Simulation summary

r²SCAN run on TaMo [Pm-3m] finished: theoretical density = 13.83 g cm⁻³, formation energy with respect to competing phases = -8 meV per atom, energy of cohesion = 6.99 eV atom⁻¹, total density of states (TDOS) at EF = 0.57 per eV per atom
r²SCAN run on cubic Zr3Hg [Pm-3n, No. 223], O at an interstitial site finished: binding energy of an extra oxygen atom to the host lattice = 4.81 eV, ΔV on adding one O atom = 10.5 Å^3, change in the cell's net magnetic moment due to a single oxygen interstitial = 0.00 Bohr magnetons
HSE run on cubic Lu3AsS3 [Pm-3m, No. 221] finished: computed VBM–CBM gap = 0.9 eV
r²SCAN run on trigonal K3Fe2Co10As36 [P-3, No. 147] finished: computed VBM–CBM gap = 0.0 eV